We ran PBEsol ΔSCF on r²SCAN+rVV10 geometries on an N atom (in a molecule with no bond to the surface; bonded to H and 2 Si) of intact adsorbed SiMe3(NHSiMe3) on amorphous Si3N4 with 4.3 NH2 and 4.3 NH per nm² (coverage 0.86 per nm²) (remark: its lab check passed, but had no case like this; one small patch, and a learned potential made the glass; the surface is metastable, as it has a lower form) and found that its EB(N 1s) (adsorbate-free surface E_vac = 0, calibrated to one experimental line) is 401.50 eV and its XPS chemical shift of N 1s from the substrate component is 0.34 eV.

When an N atom (in C4H12N2Ti; bonded to 2 C and Ti, and to Ir of the surface) of the adsorbed product of the step Ti(NMe2)3* → Ti(NMe2)2* + NMe2* (earlier: Ti(NMe2)4 dissociates at its bond to NMe2) on pristine iridium (111) substrate (adsorbed at a surface density of 0.98 × 10¹⁴ per cm²) is calculated with PBEsol ΔSCF on r²SCAN+rVV10 geometries (remark: its lab check passed, but had no case like this; the product may have lower forms), the N 1s core-level binding energy (CLBE, Fermi-level reference, aligned to one measured peak) is 398.68 eV.

We ran r²SCAN ΔSCF on r²SCAN+rVV10 geometries on an N atom (in C6H18N3Sn; bonded to 2 C and Sn, and to Si of the surface; N-C 1.49 Å, N-Sn 2.30 Å, N-surface Si 1.89 Å) of reacted Sn(NMe2)4 (split into C6H18N3Sn (on Ni and Si) and C2H6N (on Si)) on bare NiSi (010) substrate (Pnma axes, b < a, c) (adsorbed at a surface density of 0.44 × 10¹⁴ per cm²) (remark: its lab check passed, but had no case like this; the thin slab distorts; the surface is metastable, as it has a lower form; other products may be lower) and found that its N 1s core-level binding energy (CLBE, Fermi-level reference, aligned to one measured peak) is 399.46 eV.

We ran r²SCAN ΔSCF on r²SCAN+rVV10 geometries on an N atom (bonded to N and C) of intact adsorbed benzotriazole on clean anatase TiO2(101) (adsorbed at a surface density of 0.86 × 10¹⁴ per cm²) (remark: its lab check passed, but had no case like this) and found that its EB(N 1s) (adsorbate-free surface E_vac = 0, calibrated to one experimental line) is 405.00 eV.

We ran PBEsol ΔSCF on r²SCAN+rVV10 geometries on an N atom (in a molecule with no bond to the surface; bonded to 2 N; accepting an H bond from O) of intact adsorbed benzotriazole on hydroxylated alpha-phase Al2O3 (0001) with 15.3 × 10¹⁴ bridging OH groups per cm² (adsorbed at a surface density of 0.73 × 10¹⁴ per cm²) (remark: its lab check passed, but had no case like this) and found that its EB(N 1s) (adsorbate-free surface E_vac = 0, calibrated to one experimental line) is 404.95 eV.

When an N atom (in a molecule with no bond to the surface; bonded to H and 2 C; accepting an H bond from O) of intact adsorbed HNEtMe on a-SiO2 (4.1 OH/nm²) (adsorbed at a surface density of 0.69 × 10¹⁴ per cm²) is calculated with PBEsol ΔSCF on r²SCAN+rVV10 geometries (remark: its lab check passed, but had no case like this; one small patch, and a learned potential made the glass; the surface is metastable, as it has a lower form; at best metastable, as a reacted form is lower), the EB(N 1s) (adsorbate-free surface E_vac = 0, calibrated to one experimental line) is 405.34 eV.

We ran PBEsol ΔSCF on r²SCAN+rVV10 geometries on a surface N atom (bonded to 2 Si, and to O of the adsorbate; 2.8 Å below the adsorbate-free surface's top heavy atom) beside adsorbed atomic O on NH2-, OH- and NH-terminated amorphous Si2N2O (1.7, 3.4 and 3.4 per nm², respectively) (adsorbed at a surface density of 0.85 × 10¹⁴ per cm²) (remark: its lab check passed, but had no case like this; one small patch, and a learned potential made the glass; the surface is metastable, as it has a lower form; a bond of the surface opens) and found that its EB(N 1s) (adsorbate-free surface E_vac = 0, calibrated to one experimental line) is 403.68 eV and its XPS chemical shift of N 1s from the substrate component is 1.39 eV.

When an N atom (bonded to 1 Ta at 2.11 Å and 5 Ti at 2.12 to 2.18 Å; in the electrode's outer plane) in a stack of amorphous Ta2O5 between TiN(001) electrodes is calculated with r²SCAN ΔSCF (remark: atoms' shifts narrowly missed their lab check; one small model of the interface), the N 1s XPS peak position in binding energy (EF = 0, calibrated to one measured peak) is 397.55 eV and the relative N 1s binding energy (mean line inside the electrode set to zero) is 0.39 eV.

We ran PBEsol ΔSCF on r²SCAN+rVV10 geometries on an N atom (bonded to 2 H and N, and to Ta of the surface; one of 2 alike) of intact adsorbed N2H4 on adsorbate-free cubic-phase TaN(100) with structural distortion (adsorbed at a surface density of 0.65 × 10¹⁴ per cm²) (remark: its lab check passed, but had no case like this; the thin slab distorts; the surface is metastable, as it has a lower form; the slab is probably too thin, so it may be 0.4 eV off) and found that its N 1s core-level binding energy (CLBE, Fermi-level reference, aligned to one measured peak) is 401.76 eV and its XPS chemical shift of N 1s from the substrate component is 3.12 eV.

When an N atom (bonded to 3 H, and to W of the surface) of intact adsorbed NH3 on pristine tungsten (110) substrate (adsorbed at a surface density of 0.88 × 10¹⁴ per cm²) is calculated with r²SCAN ΔSCF on r²SCAN+rVV10 geometries (remark: its lab check passed, but had no case like this), the N 1s core-level binding energy (CLBE, Fermi-level reference, aligned to one measured peak) is 400.18 eV.

We ran r²SCAN ΔSCF on r²SCAN+rVV10 geometries on an N atom (in C11H25HfN3; bonded to 2 C and Hf) of reacted HfCp(NMe2)3 (turned into C11H25HfN3 (with H2 from the slab, on O)) on OH-covered β-Ga2O3(010) (terminal hydroxyl density 5.8 nm⁻², bridging hydroxyl density 5.8 nm⁻²) (adsorbed at a surface density of 0.73 × 10¹⁴ per cm²) (remark: its lab check passed, but had no case like this; other products may be lower) and found that its EB(N 1s) (adsorbate-free surface E_vac = 0, calibrated to one experimental line) is 403.06 eV.

We ran PBEsol ΔSCF on r²SCAN+rVV10 geometries on a surface N atom (bonded to 5 Ti, and to Ga of the adsorbate; 0.1 Å below the adsorbate-free surface's top heavy atom) beside the adsorbed product of the step GaMe3 → GaMe2* + Me* on bare TiN (100) substrate (adsorbed at a surface density of 0.86 × 10¹⁴ per cm²) (remark: its lab check passed, but had no case like this; the program warned about the relaxation's electronic state; the product may have lower forms) and found that its N 1s core-level binding energy (CLBE, Fermi-level reference, aligned to one measured peak) is 397.22 eV and its XPS chemical shift of N 1s from the substrate component is -0.21 eV.

When an N atom (bonded to 3 H, and to Pt of the surface) of intact adsorbed NH3 on bare Pt(111) (coverage 0.94 per nm²) is calculated with PBEsol ΔSCF on r²SCAN+rVV10 geometries, the N 1s core-level binding energy (CLBE, Fermi-level reference, aligned to one measured peak) is 400.02 eV.

We ran PBEsol ΔSCF on r²SCAN+rVV10 geometries on an N atom (bonded to 2 H and C, and to Zr of the surface; donating an H bond to O) of intact adsorbed BuNH2 on hydroxyl-covered monoclinic ZrO2(-111) with a bridging OH density of 4.5 × 10¹⁴ cm⁻² (adsorbed at a surface density of 0.75 × 10¹⁴ per cm²) (remark: its lab check passed, but had no case like this; a bond of the surface opens) and found that its EB(N 1s) (adsorbate-free surface E_vac = 0, calibrated to one experimental line) is 404.12 eV.

We ran r²SCAN ΔSCF on r²SCAN+rVV10 geometries on a surface N atom (bonded to 3 Ga, and to O of the adsorbate; 0.1 Å below the adsorbate-free surface's top heavy atom) beside intact adsorbed O3 on bare GaN(10-10) (coverage 1.01 per nm²) (remark: its lab check passed, but had no case like this; at best metastable, as a reacted form is lower) and found that its EB(N 1s) (adsorbate-free surface E_vac = 0, calibrated to one experimental line) is 403.46 eV, its XPS chemical shift of N 1s from the substrate component is 1.67 eV, its initial-state component of the N 1s binding energy shift with respect to the substrate line is 1.15 eV and its final-state (screening) contribution to the N 1s binding energy shift from the substrate line is 0.52 eV.

We ran LAK ΔSCF on r²SCAN geometries on an added N atom (bonded to 1 Al at 1.84 Å and 3 W at 2.04 to 2.13 Å; 1.2 Å outside the electrode's outer plane) at N on O's site (1.2 Å outside the electrode's outer plane) in a stack of amorphous Al2O3 between W(110) electrodes with 6.2 more O per nm² (remark: atoms' shifts narrowly missed their lab check; one small model of the interface; the stack has a lower, rebuilt form; the oxide's binding energies are probably too high) and found that its N 1s XPS peak position in binding energy (EF = 0, calibrated to one measured peak) is 396.63 eV.

We ran LAK ΔSCF on r²SCAN geometries on an N atom (bonded to 5 Ti at 2.10 to 2.18 Å and 1 Hf at 2.17 Å; 3.0 Å from the defect's centre; in the electrode's outer plane) at an N vacancy (in the electrode's outer plane) in a stack of m-HfO2(010) with TiN(001) top and bottom electrodes (remark: atoms' shifts narrowly missed their lab check; one small model of the interface; the stack has a lower, rebuilt form) and found that its N 1s XPS peak position in binding energy (EF = 0, calibrated to one measured peak) is 397.32 eV and its N 1s XPS chemical shift from the mean line of the electrode interior in the defect-free stack is 0.36 eV.

We ran HSE06 ΔSCF on r²SCAN+rVV10 geometries on an N atom (bonded to 2 C and Si, and to Hf of the surface) of intact adsorbed SiH2(NMe2)2 on hydroxylated monoclinic HfO2(-111), with 2.3 terminal OH and 2.3 bridging OH per nm² (coverage 0.76 per nm²) (remark: its lab check passed, but had no case like this; a bond of the surface opens) and found that its EB(N 1s) (adsorbate-free surface E_vac = 0, calibrated to one experimental line) is 403.90 eV.

When an N atom (in NH2; bonded to 2 H, and to Si of the surface) of reacted NH (turned into NH2 (with H from the slab, on Si)) on dimerized (100) surface of Si0.5Ge0.5 with (2×1) periodicity and one hydrogen atom adsorbed on each dimer atom (adsorbed at a surface density of 0.82 × 10¹⁴ per cm²) is calculated with HSE06 ΔSCF on r²SCAN+rVV10 geometries (remark: one random arrangement of the alloy; other products may be lower), the EB(N 1s) (adsorbate-free surface E_vac = 0, calibrated to one experimental line) is 403.03 eV.

We ran r²SCAN ΔSCF on r²SCAN+rVV10 geometries on an N atom (bonded to 2 C and Si, and to In of the surface) of intact adsorbed SiMe2(NMe2)2 on bare InP (110) substrate (adsorbed at a surface density of 0.68 × 10¹⁴ per cm²) (remark: its lab check passed, but had no case like this) and found that its EB(N 1s) (adsorbate-free surface E_vac = 0, calibrated to one experimental line) is 404.06 eV.

When an N atom (in C6H18N3Sn; bonded to 2 C and Sn; one of 2 alike) of the adsorbed product of the step N-H* + Sn(NMe2)4 → N-Sn(NMe2)3* + HNMe2 on AlN(10-10), with one NH2 on each top Al and one H on each top N (coverage 1.08 per nm²) is calculated with HSE06 ΔSCF on r²SCAN+rVV10 geometries (remark: its lab check passed, but had no case like this; the product may have lower forms), the EB(N 1s) (adsorbate-free surface E_vac = 0, calibrated to one experimental line) is 401.34 eV and the XPS chemical shift of N 1s from the substrate component is 0.40 eV.

When an N atom (bonded to 2 C and Si, and to Cu of the surface) of intact adsorbed SiH3(NEt2) on pristine copper (111) substrate (adsorbed at a surface density of 1.14 × 10¹⁴ per cm²) is calculated with PBEsol ΔSCF on r²SCAN+rVV10 geometries (remark: its lab check passed, but had no case like this), the N 1s core-level binding energy (CLBE, Fermi-level reference, aligned to one measured peak) is 398.85 eV.

We ran RPBE ΔSCF on r²SCAN+rVV10 geometries on an N atom (bonded to 3 F, and to Co of the surface) of intact adsorbed NF3 on pristine cobalt (0001) substrate (adsorbed at a surface density of 1.19 × 10¹⁴ per cm²) (remark: its lab check passed, but had no case like this; at best metastable, as a reacted form is lower) and found that its N 1s core-level binding energy (CLBE, Fermi-level reference, aligned to one measured peak) is 404.46 eV.